First-principles data

Within HSE06, cubic Ag4PdY [F-43m] (cell parameters taken from CaPdAg4) is found to have a D(E) averaged from about 0.2 eV below to about 0.2 eV above EF of 0.601 states/eV per atom.

monoclinic Mg2SiTe3Se [Cm] was studied in r2SCAN, where its enthalpy of formation equals -0.72 eV/atom.

tetragonal PdZr2P3 [P-4m2] was studied in HSE06 (remark: without LO-TO splitting), where its highest Γ-point phonon frequency equals 330 cm^-1.

Within r2SCAN, monoclinic Ga2Au2Se3S [Cm] is found to have an effective mass of electrons of 0.54 m₀.

trigonal In6NP2As3 [P3m1] was studied in PBEsol, where its frequency of the lowest Γ-point optical mode (negative values denote imaginary frequencies) equals 27.65 cm^-1.

rhombohedral HfYP2 [R-3m] was studied in r2SCAN, where its D(E) averaged from about 0.2 eV below to about 0.2 eV above EF equals 0.337 states/eV per atom, its Fermi-surface average of vF equals 7.128 10⁵ m/s, its free-carrier plasma energy averaged over all directions equals 5.261 eV, its ωp (basal plane) equals 5.318 eV, its Drude plasma frequency for light polarized along c equals 5.144 eV and its direction-averaged ρλ equals 14.39 10⁻¹⁶ Ω m².

tetragonal Sr2SeF2 [I4/mmm] was studied in PBEsol+D4+SOC, where its effective mass of electrons equals 0.58 m₀.

Within HSE06, Ti3ReNi2 [P4/mmm] (-3% uniaxial strain along [100]) is found to have a calculated E_gap of 0.00 eV.

Within HSE06, WC-type ZrS [P-6m2] (+2% biaxial strain in the (10-10) plane) is found to have a frequency of the lowest Γ-point optical mode (negative values denote imaginary frequencies) of 294.7 cm^-1.

Within TASK, CdBeSSe [P-4m2] is found to have an effective mass of electrons of 0.25 m₀.

Within PBEsol+D3(BJ), CuSnBi [F-43m] (at 1.5 GPa) is found to have a volume per atom of 22.3 Å3/atom.

rhombohedral SnPb4S4Se [R-3m] was studied in HISS (remark: doubtful), where its reciprocal of the direction-averaged inverse hole effective mass equals 0.122 m₀.

Within r²SCANh, In6PSb5 [C222] is found to have a calculated minimum direct energy gap of 0.519 eV.

Within r2SCAN, BaPdCdGa [R3m] (+2% uniaxial strain along [0001]) is found to have a volume per atom of 26.7 Å3/atom.

trigonal Sn2ZrS5Se [P3m1] was studied in LDA, where its calculated E_gap equals 0.36 eV.

cubic TiMg6O8 [Fm-3m] was studied in LDA, where its reciprocal of the direction-averaged inverse hole effective mass equals 1.906 m₀, its arithmetic mean of the Voigt and Reuss shear moduli equals 110.5 GPa, its E_Hill equals 267.0 GPa, its c11 equals 273.7 GPa and its c12 equals 92.17 GPa.